Computed values

According to r²SCAN+rVV10, a Br atom (bonded to Hf of the surface) of reacted HBr (split into Br (on Hf) and H (on O)) on fluorinated m-HfO2(001) with 7.6 bridging F/nm² (adsorbed at an areal density of 0.95/nm²) (remark: one of several forms of this termination; the surface is metastable, as it has a lower form; other products may be lower) has a bond length Br-Hf (to the surface) of 2.62 Å and a height above the adsorbate-free surface's top heavy atom of 1.4 Å.